DFT results

Compound	Space group	System	Theory	Result
CsRbTeF6	No. 143	(0001) plane strained biaxially by +1%	DFT-PBEsol	volume 19.0 A^3/atom
ordered K0.5Na0.5CuSe	No. 164	(0001) plane strained biaxially by -3%	DFT-PBEsol	E_strained − E_unstrained 21.50 meV atom⁻¹; average of the two in-plane principal stresses (tension taken as positive) -5.689 GPa
Ca4Po3Te	No. 221	-	DFT (LDA)	orientationally averaged effective hole mass (harmonic average) 0.215 m₀; modulus of rigidity (Hill average) 26.73 GPa; VRH Young's modulus 65.78 GPa; maximum phonon frequency at Γ (simulation cell) 171.3 cm^-1; excess enthalpy over a mechanical mixture of Fm-3m CaPo and Fm-3m CaTe 4.474 meV atom⁻¹; Poisson's ratio (Voigt–Reuss–Hill average) 0.231
LuNiSiN	No. 129	-	DFT (LDA)	theoretical E_gap 0.00 eV